Computed values

orthorhombic ordered Ba0.2Sr0.8O (Immm, No. 71) by HSE06@PBE => computed energy band gap 4.10 eV
Sb2Se3 (Pnma), sheet, 1 layer by HSE06@PBE => CBM depth below vacuum 4.12 eV; vs measured: Sb2Se3 (Pnma): electron affinity = 4.15 eV